Q: What does PBEsol ΔSCF on r2SCAN+rVV10 geometries give for a surface Ga atom (bonded to 3 O, and to W of the adsorbate; 1.8 Å below the adsorbate-free surface's top heavy atom) beside intact adsorbed W(CO)6 on pristine am-InGaZnO$_{4}$ surface (θ = 0.86 nm⁻²) (remark: its lab check passed, but had no case like this; one small patch, and a learned potential made the glass; its calibration, in a metal, may not carry over; a bond of the surface opens)?
A: The Ga 2p3/2 XPS peak position on a binding-energy scale zeroed at the adsorbate-free surface's vacuum level and calibrated with one measured line is 1122.78 eV.